Simulation summary

1. K₃ZnF₆ in No. 87, Cs(K) (8-fold site), on 1 of 9 sublattice sites: r²SCAN a-axis lattice constant 6.102 Å, cell parameter along the c axis 8.934 Å, mean distance between the dopant and its 8 nearest neighbours 3.009 Å, volume change per atom 2.788 %
2. NbTi₃O₈ in No. 71, Va(Ti)⁰ (site 2 of 2), 36-atom simulation cell, with respect to the elemental phases: OFR2 (remark: doubtful: it includes the strain energy of another functional's geometry) energy of formation 6.6 eV
3. Mg4CdZn3O8 in Pm, neutral Zn vacancy (site 3 of 3), 32-atom cell: AK13 net μ_spin per cell 2.001 μB, maximum site-projected spin moment 0.526 μB
4. HfV6Ge6 in P6/mmm, Mo substituting for V, 1 in 18: r2SCAN+D3(BJ)+SOC (remark: doubtful: it includes the strain energy of another functional's geometry) energy of substitution 0.6 eV